Computed values

Within r²SCAN, the (100) face of NiPdGe2 (Pmn21) (t_film = 3.5 Å) is found to have a density of states within about 0.2 eV of the Fermi energy of 0.619 states/eV per atom. The (001) face of MnAs (Pnma) (t_film = 8.9 Å) was studied in GGA-PBEsol (remark: doubtful), where its density of states within about 0.2 eV of the Fermi energy equals 0.695 states/eV per atom. Within r²SCAN, a (100)-oriented film of CoAl (around 8 Å in thickness, indices relative to the ordered structure's axes, outermost Al exchanged for Ge) is found to have a density of states within about 0.2 eV of the Fermi energy of 0.570 states/eV per atom, a spin polarization near EF of -50.67 % and a maximum local spin moment of 1.768 μ_B. Within GGA-PBEsol, BaAu2 (P6/mmm) (remark: doubtful) is found to have a density of states within about 0.2 eV of the Fermi energy of 0.320 states/eV per atom. Within GGA-PBEsol, the (110) face of Cr3Si (Fm-3m) (t_film = 4.0 Å) (remark: doubtful) is found to have a density of states within about 0.2 eV of the Fermi energy of 0.830 states/eV per atom, a spin polarization near EF of 31.85 % and a maximum local spin moment of 1.558 μ_B. Within GGA-PBEsol, the (100) face of HfCoNiSi2 (I-4m2) (t_film = 5.5 Å) (remark: doubtful: the cell's symmetry or starting geometry may have kept it from a lower structure) is found to have a density of states within about 0.2 eV of the Fermi energy of 0.998 states/eV per atom. Within GGA-PBEsol, a (001)-oriented film of In (t ≈ 7 Å, outermost In atoms replaced with Ni) is found to have a density of states within about 0.2 eV of the Fermi energy of 1.059 states/eV per atom, a spin polarization near EF of -15.95 % and a maximum local spin moment of 0.207 μ_B. Y2Al2GeSi (Amm2) was studied in GGA-PBEsol, where its density of states within about 0.2 eV of the Fermi energy equals 0.277 states/eV per atom, its Hill shear modulus equals 64.34 GPa and its Young's modulus (Voigt–Reuss–Hill average) equals 156.4 GPa. ZrTiGe2Si2 (C2) was studied in LDA, where its density of states within about 0.2 eV of the Fermi energy equals 0.355 states/eV per atom. The (10-11) face of GeSb2Se2Te2 (R-3m) (t_film = 7.1 Å) was studied in GGA-PBEsol, where its density of states within about 0.2 eV of the Fermi energy equals 0.349 states/eV per atom. Within r²SCAN, the (100) face of PdNi5 (C2/m) (t_film = 7.5 Å) is found to have a density of states within about 0.2 eV of the Fermi energy of 1.015 states/eV per atom, a spin polarization near EF of -71.62 % and a maximum local spin moment of 0.974 μ_B. L12 ZnPt3 (Pm-3m) was studied in RPBE, where its density of states within about 0.2 eV of the Fermi energy equals 0.975 states/eV per atom and its Fermi-surface average of vF equals 3.826 10⁵ m/s. Within GGA-PBEsol, the (110) face of ZrTiN2 (P4/mmm) (t_film = 4.5 Å) is found to have a density of states within about 0.2 eV of the Fermi energy of 0.544 states/eV per atom. Within GGA-PBEsol, the (100) face of TaPt3 (Pmmn) (t_film = 4.6 Å) is found to have a density of states within about 0.2 eV of the Fermi energy of 0.860 states/eV per atom. Within BLYP, HfZrSi2 (Pmc21) is found to have a density of states within about 0.2 eV of the Fermi energy of 0.253 states/eV per atom. The (10-10) face of TiPdGe (P-62m) (t_film = 9.5 Å) was studied in GGA-PBEsol, where its density of states within about 0.2 eV of the Fermi energy equals 0.897 states/eV per atom. Within r²SCAN, a (100)-oriented film of Nb2Mo3 (~13 Å thick ({211} of the parent cubic lattice)) is found to have a density of states within about 0.2 eV of the Fermi energy of 0.717 states/eV per atom. Within GGA-PBE, a (10-10)-oriented film of MoC (t ≈ 8 Å, outermost C atoms replaced with P) is found to have a density of states within about 0.2 eV of the Fermi energy of 0.662 states/eV per atom. Within GGA-PBE, TiSi2-type TiGe2 is found to have a density of states within about 0.2 eV of the Fermi energy of 0.372 states/eV per atom. The (100) face of TiWNi4 (C2/m) (t_film = 3.9 Å) was studied in GGA-PBEsol, where its density of states within about 0.2 eV of the Fermi energy equals 1.392 states/eV per atom. A (110)-oriented film of AuInSn (t ≈ 9 Å, outermost In atoms replaced with Bi) was studied in PW91, where its density of states within about 0.2 eV of the Fermi energy equals 0.539 states/eV per atom. The (010) face of TiTaSi4 (Amm2) (t_film = 7.1 Å) was studied in LDA, where its density of states within about 0.2 eV of the Fermi energy equals 0.466 states/eV per atom. Within LDA, a (100)-oriented film of HfWNi4 (~8 Å thick ({001} of the parent tetragonal lattice), outermost Ni replaced by Co) is found to have a density of states within about 0.2 eV of the Fermi energy of 1.045 states/eV per atom and a maximum local spin moment of 0.004 μ_B. Within GGA-PBE, the (110) face of β-Sn (I41/amd) (t_film = 8.4 Å) is found to have a density of states within about 0.2 eV of the Fermi energy of 0.701 states/eV per atom. Within GGA-PBEsol, the (11-20) face of WMoN2 (P3m1) (t_film = 7.3 Å) is found to have a density of states within about 0.2 eV of the Fermi energy of 0.462 states/eV per atom. Within GGA-PBEsol, the (110) face of NbCo2Al (P4/mmm) (t_film = 3.9 Å) is found to have a density of states within about 0.2 eV of the Fermi energy of 0.996 states/eV per atom. The (111) surface of L12 MnPt3 (Pm-3m) (15.6 Å film) was studied in GGA-PBEsol (remark: doubtful), where its density of states within about 0.2 eV of the Fermi energy equals 0.876 states/eV per atom and its spin polarization near EF equals 12.27 %. Within PBE+D4, the (110) surface of beta-SrSi2 (I41/amd) (4.7 Å film) is found to have a density of states within about 0.2 eV of the Fermi energy of 0.356 states/eV per atom. Within GGA-PBE, the (110) face of TaTiAl8 (P2/m) (t_film = 10.2 Å) is found to have a density of states within about 0.2 eV of the Fermi energy of 0.671 states/eV per atom. Within GGA-PBE, the (110) face of WMoN (Imma) (t_film = 7.4 Å) is found to have a density of states within about 0.2 eV of the Fermi energy of 0.588 states/eV per atom. Within PW91, the (110) face of TiW4 (C2/m) (t_film = 8.4 Å) is found to have a density of states within about 0.2 eV of the Fermi energy of 0.855 states/eV per atom. VSSe (P63mc) was studied in LDA, where its density of states within about 0.2 eV of the Fermi energy equals 0.786 states/eV per atom, its spin polarization near EF equals -16.59 % and its maximum local spin moment equals 0.506 μ_B.